Calculated properties

At the TASK on r2SCAN geometries level, Si$_{3}$Ge in the P-4m2 structure with phosphorus substituting for 4.17% of the silicon (1.5×10²¹ dopant atoms per cm³) (ordered alloy, periodic array of neutral dopants, site beside 4 Si, at the undoped r2SCAN lattice, site symmetry -42m, no spin-orbit coupling) (remark: not checked against measurements; another form is close in energy, and other methods may prefer it) shows an energy of the conduction valley at 0.33 of the way from Γ to Z relative to the band edge (undoped host) of 0.254 eV and a change on doping in the energy of the conduction valley at 0.33 of the way from Γ to Z relative to the band edge of -0.050 eV.
According to TASK on r2SCAN geometries, Si$_{3}$Ge (P-4m2) doped with aluminum to 7.5×10²⁰ cm⁻³ (2.08% of the silicon sites) (ordered alloy, periodic array of neutral dopants, site beside 2 Si and 2 Ge, at the undoped r2SCAN lattice, site symmetry mm2, no spin-orbit coupling) (remark: not checked against measurements; another form is close in energy, and other methods may prefer it) has an energy of the conduction valley at 0.33 of the way from Γ to Z relative to the band edge (undoped host) of 0.254 eV and a change on doping in the energy of the conduction valley at 0.33 of the way from Γ to Z relative to the band edge of 0.002 eV.
At the r2SCAN level, P-doped Si$_{3}$Ge (P-4m2, 1.56% of Ge sites substituted, 1.9×10²⁰ cm⁻³) (ordered alloy, periodic array of neutral dopants, at the undoped r2SCAN lattice, no spin-orbit coupling) (remark: not checked against measurements) shows an energy of the conduction valley at 0.33 of the way from Γ to Z relative to the band edge (undoped host) of 0.189 eV and a change on doping in the energy of the conduction valley at 0.33 of the way from Γ to Z relative to the band edge of 0.009 eV.
According to TASK on r2SCAN geometries, Si$_{3}$Ge (P-4m2) doped with indium to 1.9×10²⁰ cm⁻³ (1.56% of the germanium sites) (ordered alloy, periodic array of neutral dopants, at the undoped r2SCAN lattice, no spin-orbit coupling) (remark: not checked against measurements) has an energy of the conduction valley at 0.33 of the way from Γ to Z relative to the band edge (undoped host) of 0.254 eV and a change on doping in the energy of the conduction valley at 0.33 of the way from Γ to Z relative to the band edge of -0.002 eV.